{"formula": "GaFeRu2", "sg": "P4/mmm", "case": "Ru-99 Moessbauer spectrometry", "xc": "r2SCAN", "δIS (Ru, rel. to Ru metal) [mm/s]": -0.38}
{"formula": "Cu2C2N3H2Cl2", "sg": "Imma", "xc": "r2SCAN", "magnetic moment at the Cl site [Bohr magnetons]": 0.07}
{"formula": "HfKCsS3", "sg": "C2/c", "xc": "r²SCAN+rVV10", "closest Hf–S contact distance [Å]": 2.36, "closest K–S contact distance [Å]": 3.02, "closest Cs–S contact distance [Å]": 3.52}
{"formula": "Li5CmO5", "sg": "C2/m", "xc": "r2SCAN", "Cm magnetic moment [Bohr magnetons]": 4.93}
{"formula": "TiZr2C2", "sg": "C2/m", "xc": "r2SCAN", "atomic volume [Å³ per atom]": 14.6}
{"formula": "UNi2Rb2Se4", "sg": "P-1", "xc": "r²SCAN+rVV10", "heat of formation [eV per atom]": -1.10}
{"formula": "SrCoAsO5H", "sg": "P212121", "xc": "HSE06", "calculated electronic band gap [eV]": 4.11}
{"formula": "PtHf", "sg": "Pnma", "xc": "r2SCAN", "real part of the relative permittivity at 633 nm": 6.9, "imaginary part of the dielectric function at 633 nm": 17}